Computed values

DFT (PBEsol) predicts that Hf6ScInN2 (Amm2) has a volume of 17.8 Å³/atom.
HISS predicts that wurtz-kesterite ZnAg2SiS4 has a calculated band gap of 3.58 eV. Experiment gives it an optical gap of 3.28 eV.
DFT-LDA predicts that Mn2V (#139) has a volume of 10.8 Å³/atom.
PET-OMat-S (machine-learned potential) gives Cu2AgPS4 (#31) (ε_biax = -1.6% in the (001) plane) a volume of 18.4 Å³/atom.
rVV10 gives TaPt2S3Se3 (P3m1) (-1.6% uniaxial strain along [1-100]) a density of states within about 0.2 eV of the Fermi level of 0.272 states/eV per atom, an energy relative to the unstrained cell of 1.910 meV/atom and a uniaxial stress, positive in tension of -1.831 GPa.
MACE-MPA-0 (machine-learned potential) predicts that Li4Ba2Ca2SbAs3 (Cm) has a volume of 24.7 Å³/atom.
HSE06 hybrid DFT gives AgPd2Sb (#225) a volume of 17.0 Å³/atom.
DFT (PBEsol) predicts that Ga2AlCo4Ge (#47) has a Poisson's ratio (Hill average) of 0.321, a longitudinal speed of sound in a polycrystal of 5.924 km/s, a transverse speed of sound in a polycrystal of 3.043 km/s and an elastic Debye temperature of 449.5 K.
vdW-DF-cx predicts that ordered GeS0.25Se0.25Te0.5 (#160) has a mean electron effective mass of 0.29 m_e.
rMS-RPBEl gives NbYP2 (#166) a volume of 19.0 Å³/atom.
RPA@r²SCAN predicts that TaLaCa2O6 (#12) has a formation energy of -3.29 eV/atom.
mBEEF gives Li2RbSb (#166) a formation energy of -0.66 eV/atom.
DFT (PBEsol) predicts that MgGeAs2 (magnesium germanium diarsenide) (#122) has an elastic constant C44 of 36.26 GPa, a highest zone-centre vibration of the computed cell of 288.5 cm⁻¹, a Poisson's ratio (Hill average) of 0.310, a longitudinal speed of sound in a polycrystal of 4.661 km/s, a transverse speed of sound in a polycrystal of 2.445 km/s and an elastic Debye temperature of 279.7 K.
v2-sregTM predicts that Cd4SbAsCl2 (#82) has a mean electron effective mass of 0.11 m_e.
HSE06+D3(BJ) predicts that 4Hb-tantalum(IV) sulfide (ε_biax = -0.5% in the (0001) plane) has a calculated band gap of 0.00 eV.
r2SCAN meta-GGA predicts that AcSr2NaTe2Se2 (#10) has a lowest optical phonon at the zone centre (negative if imaginary) of 45.43 cm⁻¹, a mean electronic relative permittivity of 5.266 and a long-wavelength refractive index (mean over directions) of 2.295.
PBEsol+DMFT gives TiGe (#123) a calculated band gap of 0.00 eV.
PET-MAD-S 1.6 (machine-learned potential) gives MgSr2Sb2 (#36) a lowest optical phonon at the zone centre (negative if imaginary) of 60.89 cm⁻¹.
DFT (PBEsol) predicts that Ni3IrY2 (#166) (remark: without LO-TO splitting) has a highest zone-center phonon frequency of 267 cm-1.
r2SCAN meta-GGA gives Ga6N2P3As (#156) (remark: without LO-TO splitting) a highest zone-center phonon frequency of 625 cm-1.
PET-OMat-S+D3(BJ) (machine-learned potential) gives GaS (gallium monosulfide) (#166) (sheared by +0.75% between the [11-20] and [0001] axes) a lowest optical phonon at the zone centre (negative if imaginary) of 64.91 cm⁻¹.
HISS+SOC predicts that Cr5Ta3 (#123) has a density of states within about 0.2 eV of the Fermi level of 0.397 states/eV per atom.
HSE06 hybrid DFT predicts that AlTi4Mg3 (#123) has a lowest optical phonon at the zone centre (negative if imaginary) of 119.0 cm⁻¹.
DFT-LDA gives hexagonal diamond elemental silicon (#194) (ε_biax = -2% in the (11-20) plane) a lowest optical phonon at the zone centre (negative if imaginary) of 80.55 cm⁻¹.